HSE06 hybrid DFT run on Hg1 Mo1 Zr2 [P4/mmm] finished: mean density of states in a window of roughly ±0.2 eV centred on EF = 0.572 states/eV per atom, average band velocity magnitude at EF = 4.851 10⁵ m/s